Simulation summary

Task: estimate the r2SCAN result for AuPd₃Sc₄ [R3̄m].
Answer: states at the Fermi level 0.62 per eV per atom

Task: estimate the r2SCAN+rVV10 result for La4N2Te2S [C2/m].
Answer: field gradient Vzz (S) -2.03 ×10²¹ V/m², field gradient's asymmetry (S) 0.61, quadrupole coupling size (S) 3.40 MHz and highest NQR line (S) 1.80 MHz

Task: estimate the r2SCAN result for Zn₄Ca₂GeSi₃ [P4̄m2].
Answer: field gradient Vzz (Ca) 1.10 ×10²¹ V/m², field gradient's asymmetry (Ca) 0.12, quadrupole coupling size (Ca) 1.08 MHz, highest NQR line (Ca) 0.232 MHz, field gradient Vzz (Ge) -12.2 ×10²¹ V/m² and field gradient's asymmetry (Ge) 0.00

Q: What does r2SCAN give for GaAuLa [C2/m]?
A: The absorption of a small sphere in water (400 to 700 nm) is 22 μm²/μm³ and the absorption of a small sphere in water (700 to 1350 nm) is 5.7 μm²/μm³.

Task: estimate the r2SCAN result for Rh₄Sc₄Y₃ [Immm].
Answer: electrons per atom (filled shells, Y 4d) 2.0, band centre from the Fermi level (filled shells, Y 4d) -2.24 eV, electrons per atom (filled shells, Sc 3d) 1.8, band centre from the Fermi level (filled shells, Sc 3d) -2.08 eV, electrons per atom (filled shells, Rh 4d) 8.5 and band centre from the Fermi level (filled shells, Rh 4d) -2.77 eV

Task: estimate the r2SCAN result for Al₂Cu₂Ni₂ZrHf [P4̄m2].
Answer: elastic constant (C11) 242 GPa, elastic constant (C12) 100 GPa, elastic constant (C13) 130 GPa, elastic constant (C33) 211 GPa, elastic constant (C44) 70.2 GPa and elastic constant (C66) 41.1 GPa

Q: What does r2SCAN+rVV10 give for AgSn2SbTe4 [P2/m]?
A: The states at the Fermi level per eV per atom of its element (Te 5p) is 0.13.

Task: estimate the r2SCAN result for Zn₈Pt₄Mg [I4/mmm].
Answer: unscreened plasma energy of free electrons 6.75 eV, least unscreened plasma energy over polarisations 5.31 eV, lowest plasmon 13.09 eV, plasmonic quality −ε1/ε2 at 633 nm 1.2, sunlight absorbed by an opaque piece 28 % and daylight through a 10 nm film 45 %

Task: estimate the r2SCAN result for In₄AgMg₂Ca [R3̄m].
Answer: states at the Fermi level 0.43 per eV per atom

Q: What does r2SCAN give for InPtPdY [P6̄m2]?
A: The field gradient Vzz (Pd) is -4.05 ×10²¹ V/m², the field gradient's asymmetry (Pd) is 0.00, the quadrupole coupling size (Pd) is 64.7 MHz, the highest NQR line (Pd) is 19.4 MHz, the field gradient Vzz (In) is 17.3 ×10²¹ V/m² and the field gradient's asymmetry (In) is 0.00.

Task: estimate the r2SCAN result for VNbO₅ [Pnma].
Answer: hydrostatic bulk modulus 115 GPa

Q: What does r2SCAN+U+rVV10 give for CrTl₂KBr₆ [R3̄]?
A: The electron effective mass is 2.20 m_e.